When ordered VSe0.5S0.5 (space group Pmc2_1, No. 26) is calculated with vdW-DF-C09 (remark: doubtful: it includes the strain energy of another functional's geometry), the mixing energy relative to VS and VSe in the Pnma structure is 41.06 meV per atom.